Computed values

r2SCAN-D4/SMD//B3LYP-D4 predicts that W–N bond scission in WO₂(OH)-NHWO₂OH (oxidized W nitride surface cluster) by aqueous HF in the presence of H₃O⁺ (explicit solvation by 3 extra waters, 1 molar etchant in preassociated form, bond from metal to entering group formed first) (remark: this method missed its lab check; includes the metal's uptake of water; the metal may hold too few waters; forms with a further bridge, which can be much lower, were left out) has a Gibbs energy of the reactant complex relative to the separated reactants (25 °C) of -32.1 kJ/mol, a Gibbs energy of the first transition state relative to the separated reactants (W-F forms and H transfer, 25 °C) of -31.1 kJ/mol, a Gibbs energy of the intermediate relative to the separated reactants (with the bond whole and a new group other than water on the metal, 25 °C) of -66.8 kJ/mol, a Gibbs energy of the second transition state relative to the separated reactants (W-N breaks, 25 °C) of -44.1 kJ/mol and a Gibbs energy of the product complex relative to the separated reactants (25 °C) of -137.2 kJ/mol.
r²SCAN predicts that a Ga atom (bonded to 4 O; 3.57 Å from the defect) at an O vacancy holding two H (charge +2; as one H on metal and a hydroxyl; the missing O was bonded to 2 Ga and 2 Zn; nearest metals Ga at 1.7 Å, Ga at 2.3 Å, Zn at 2.4 Å, Zn at 2.5 Å and Ga at 3.5 Å) in Ga-Zn-O in the amorphous phase (Ga:Zn at. ratio 2:1) (remark: such values missed their lab check; a learned potential made the glass) has a quadrupole coupling C_Q of ⁷¹Ga of -19.2 MHz and a field-gradient asymmetry η of 0.83.
HSE06 on r2SCAN geometries predicts that an In atom (bonded to 6 O; to 5 O without the defect; 3.67 Å from the defect) at an O vacancy holding two H (charge 0; as two H on metals; the missing O was bonded to 1 In, 1 Ga and 2 Zn; nearest metals Ga at 1.6 Å, Zn at 1.9 Å, In at 2.5 Å, Zn at 2.7 Å and Zn at 3.4 Å) in In-Ga-Zn oxide (amorphous, 4:2:3 metal atomic ratio) (remark: such values missed their lab check, which had only other elements; a learned potential made the glass) has a quadrupole coupling C_Q of ¹¹⁵In of 373 MHz.
r2SCAN on HSE06 geometries predicts that N replacing O next to an Al monovacancy in theta-aluminum(III) oxide (C2/m) (charge -3, spin 1/2, on the Al site with 4 O at a mean 1.77 Å and the O site with 3 Al at a mean 1.83 Å, about Cs symmetry, nucleus: Al with 6 O at 1.80 to 2.08 Å, part of the defect, 6.52 Å from the atom with the most spin) has a quadrupole coupling eQVzz/h of ²⁷Al of -11.8 MHz and a net spin on the atom (in its Voronoi cell) of 0.000 electrons.